Crystal & System & Functional & Remark & Result \\
\hline
methylated amorphous SiO$_{2}$ with 2.8 Si-CH$_{3}$/nm² and 1.4 OH/nm² (model of SiOCH) & MoCl5 adsorbed on a full inhibitor layer of acetic acid (bound by AcOH + OH* → C2H3O2* + H2O; 0.7 per nm²), 1.45 nm² supercell, gas pressure 10 Pa & transition-state theory on rev-vdW-DF2//r2SCAN+rVV10 & not checked against measurements; one patch of a glass that a learned potential made; the slab may have a lower form; with estimated vibrations & log10(equilibrium coverage) of the molecularly adsorbed species at 400 °C, as a fraction of sites and with reactions neglected -10.2 \\
amorphous Si$_{3}$N$_{4}$ with 4.3 NH$_{2}$ and 4.3 NH per 100 Å² of surface & bis(ethylcyclopentadienyl)ruthenium adsorbed on a full inhibitor layer of pivalic acid (bound by tBuCOOH + NH2* → C5H9O2* + NH3; 3.4 per nm²), less one molecule per cell,, 1.16 nm² supercell, gas pressure 10 Pa & transition-state theory on optB88-vdW//r2SCAN+rVV10 & not checked against measurements; one patch of a glass that a learned potential made; the slab has a lower form; with estimated vibrations & log10(equilibrium coverage) of the molecularly adsorbed species at 250 °C, as a fraction of sites and with reactions neglected -4.5 \\